Computed values

CH3-terminated amorphous SiO2 (4.1 Si-CH3 nm⁻²), C atom (bonded to 3 H and C; one of 3 alike) of intact adsorbed AlEt3, θ = 0.69 nm⁻² | r2SCAN on r2SCAN+rVV10 geometries (remark: one small patch, and a learned potential made the glass; at best metastable, as a reacted form is lower) | C Bader charge (ground state): -0.01 e | net Bader charge of the core-ionized carbon atom, core-hole charge included: -1.11 e | core-hole-induced increase in the adsorbate's Bader electron count (overestimates CT): 0.05 | max–min spread in initial-state C 1s chemical shifts among like atoms: 0.07 eV